Calculated properties

Formula & Functional & Result \\
\hline
gaseous ScCp2(vinyl) & PBE0-D3(BJ) & r_min(Sc–C), centre to ligand 2.221 Å; maximum centre–ligand Sc–C bond distance 2.468 Å; intrinsic atomic orbital charge on the central Sc 1.31 e; net atomic charge of the central scandium atom by Bader partitioning 1.84 e \\
gaseous ScCp2Cl & PBE0-D3(BJ) & shortest Sc-C coordination bond length, central Sc to ligand C 2.454 Å; longest Sc–C coordination bond length at the Sc centre 2.469 Å; Sc-Cl bond length (central atom to ligand) 2.364 Å; IAO charge on the central Sc 1.29 e; Q_Bader(Sc), central atom 1.85 e \\